DFT results

Compound	Space group	Case	Theory	Remark	Result
Al3Zr	P4/mmm	on the lattice of Mg3Zr	DFT (LDA)	-	N(E) within ~0.2 eV of E_F 0.814 states/eV per atom; average electron speed at the Fermi level 4.000 10⁵ m/s
Sc₄RhIn	P4/mmm	lattice fixed to that of Hf₄RhIn	DFT (r2SCAN)	-	N(E) within ~0.2 eV of E_F 0.476 states/eV per atom; degree of spin polarisation around E_F 11.66 %; highest spin moment of any atom 0.562 μ_B
AlCoCuNi	Pmmm	-	WC	-	N(E) within ~0.2 eV of E_F 0.748 states/eV per atom; average electron speed at the Fermi level 2.414 10⁵ m/s; degree of spin polarisation around E_F -54.98 %; highest spin moment of any atom 0.720 μ_B
Mn₄GaAl	Cmmm	under biaxial strain of -2.4% in the (001) plane	DFT (LDA)	-	N(E) within ~0.2 eV of E_F 0.983 states/eV per atom
Mg₂YPd₃	P4/mmm	-	HSE12s	-	N(E) within ~0.2 eV of E_F 0.360 states/eV per atom
MoFe₂InN	P4/mmm	-	DFT (r2SCAN)	-	N(E) within ~0.2 eV of E_F 0.514 states/eV per atom; degree of spin polarisation around E_F -84.69 %; highest spin moment of any atom 2.318 μ_B
Cu2AlSi2	P-3m1	-	r²SCAN+rVV10	-	N(E) within ~0.2 eV of E_F 0.332 states/eV per atom
ScRh2Si2	I4/mmm	on the lattice of ScCu2Si2	HISS	-	N(E) within ~0.2 eV of E_F 0.297 states/eV per atom
Sc4As3S	Cmmm	+2% biaxial strain in the (001) plane, other dimensions held	DFT-PBEsol	-	N(E) within ~0.2 eV of E_F 0.245 states/eV per atom; energy relative to the unstrained structure 10.55 meV per atom; mean in-plane stress σ_∥ (positive = tensile) 4.206 GPa
RhPd5	P4/mmm	-2% biaxial strain in the (100) plane	rev-vdW-DF2	-	N(E) within ~0.2 eV of E_F 1.980 states/eV per atom; energy relative to the unstrained structure 10.30 meV per atom; mean in-plane stress σ_∥ (positive = tensile) -5.514 GPa
ScCdPd₄	F4̄3m	lattice fixed to that of ScCdNi₄	DFT-PBEsol	-	N(E) within ~0.2 eV of E_F 0.305 states/eV per atom
Sc3As2S	Immm	-	DFT (LDA)	-	N(E) within ~0.2 eV of E_F 0.288 states/eV per atom
TaAl2	P6/mmm	-	rSCAN	-	N(E) within ~0.2 eV of E_F 0.685 states/eV per atom; average electron speed at the Fermi level 3.735 10⁵ m/s
YbPdCu4	F-43m	-	MS1	doubtful	N(E) within ~0.2 eV of E_F 0.229 states/eV per atom
AgPtNiZn	I4̄m2	lattice fixed to that of MgPtNiZn	AM05	-	N(E) within ~0.2 eV of E_F 0.518 states/eV per atom; average electron speed at the Fermi level 5.238 10⁵ m/s; highest spin moment of any atom 0.000 μ_B
LaCuPdIn	R3m	on the lattice of LaPtPdIn	LAK	-	N(E) within ~0.2 eV of E_F 0.703 states/eV per atom; average electron speed at the Fermi level 4.335 10⁵ m/s
Sr₂PtZn	Amm2	-	hybrid DFT (HSE06)	-	N(E) within ~0.2 eV of E_F 0.440 states/eV per atom; average electron speed at the Fermi level 5.513 10⁵ m/s; arithmetic mean of the Voigt and Reuss shear moduli 17.83 GPa; aggregate Young's modulus Y (VRH) 45.41 GPa; Voigt-Reuss-Hill Poisson ratio ν_VRH 0.273; polycrystalline longitudinal sound velocity 3.045 km s⁻¹
Ti₂Al	P6₃/mmc	-	hybrid DFT (HSE06)	-	N(E) within ~0.2 eV of E_F 0.742 states/eV per atom
PtNiGe2Si2	R-3m	+1.2% uniaxial strain along [0001]	r²SCAN+SOC	-	N(E) within ~0.2 eV of E_F 0.319 states/eV per atom
SrPtGe3	I4mm	-	vdW-DF3-opt2	-	N(E) within ~0.2 eV of E_F 0.333 states/eV per atom
BaAl5	P6/mmm	on the lattice of BaGa5	DFT-PBEsol	-	N(E) within ~0.2 eV of E_F 0.447 states/eV per atom; Drude plasma energy ħω_p averaged over directions 5.856 eV; intraband plasma frequency ω_p (E ∥ ab) 6.737 eV; free-carrier plasma energy in the c direction 3.476 eV; bulk resistivity × MFP, directional mean 12.38 10⁻¹⁶ Ω m²; basal-plane resistivity scaling figure of merit (ρ_0λ) 9.838 10⁻¹⁶ Ω m²
MoPt₂Zn	P4/mmm	lattice fixed to that of MoRh₂Zn	LDA (VWN)	-	N(E) within ~0.2 eV of E_F 0.630 states/eV per atom; average electron speed at the Fermi level 4.010 10⁵ m/s
In₂PdNi	P4/mmm	+4.5% shear, axes [001] and [100]	DFT (LDA)	-	N(E) within ~0.2 eV of E_F 0.387 states/eV per atom; average electron speed at the Fermi level 8.047 10⁵ m/s; energy relative to the unstrained structure 6.867 meV per atom; shear stress σ_s 3.158 GPa
ScSi₂	Cmcm	-	optB86b-vdW	-	N(E) within ~0.2 eV of E_F 0.390 states/eV per atom